{"compound": "Sc5AsSe4", "space_group": "R-3m", "method": "r2SCAN", "volume [Å³ per atom]": 20.4}
{"compound": "(221)-oriented In5Sc3 surface", "space_group": "Cmmm, no. 65", "method": "r2SCAN", "r2SCAN molecular adsorption energy of NH3 [eV]": -1.09}